First-principles data

* Ba₄GeP (Fddd), Ga_Ge, sublattice concentration 1/4: SevenNet-l3i5 (machine-learned potential) substitution energy E_sub 1.0 eV
* Y₂ZnSb₄ (P4̄m2), Sn_Sb (site 3 of 3), sublattice concentration 1/16: LDA electronic DOS in a window of about ±0.4 eV centered on the Fermi energy 0.348 states/eV per atom
* Sr2AuN (R-3m), (11-20) surface, 7.6 Å film: PBEsol ionisation energy 2.7 eV
* NaNiO₆I (P312): r2SCAN cell volume per atom 12 Å^3/atom
* BaMnO3 (R3m), neutral Mn vacancy (site 3 of 3), 30-atom cell, from the pure elements: PBEsol formation energy 5.9 eV
* CoRhNi₄Si₆ (I4/mmm): rSCAN (remark: doubtful: it includes the strain energy of another functional's geometry) formation energy -0.2 eV per atom
* AuAg₄Sn, film, in (010) orientation,, ≈9-Å-thick layer with the outermost Sn substituted by Sb, indices in the ordered crystal's lattice basis: HSE06 computed E_gap 0.0 eV
* MoCoGa (F-43m), Mn substituting for Co, 1 in 8: PBEsol (remark: doubtful: the moment doesn't fit the electron count, so bands are partly filled on this k-mesh) computed E_gap (HOMO-LUMO) 0.000 eV
* CsRb2Ag3AsP (R3m): rSCAN (remark: doubtful) m_h* (harmonic average over directions) 0.894 m₀
* Zr₃TiSe₈ (R3̄m): rVV10 bulk elastic modulus 34 GPa
* CsNiC2N2Br (I4/mmm): r2SCAN formation energy -0.5 eV per atom
* Sr₅Ag₃ (Fmmm): HSE06 electronic DOS in a window of about ±0.4 eV centered on the Fermi energy 0.593 states/eV per atom
* SnGe₂(100) surface (Imma), H-terminated 8.4 Å slab: PBEsol conduction band minimum below the vacuum level 3.8 eV
* K₈Na₃Tl₁₃ (R3̄m), Va_K⁰ (16-fold site), 24-atom simulation cell, with respect to the elemental phases: HSE06 (remark: doubtful: it includes the strain energy of another functional's geometry) formation energy 0.9 eV
* Fr₂PdBr₆ (Fm3̄m): BEEF-vdW electron effective mass 0.76 m₀
* boron monoselenide, Va_Se⁰ in a sheet, periodic cell with 36 atoms: r2SCAN ionisation energy 4.6 eV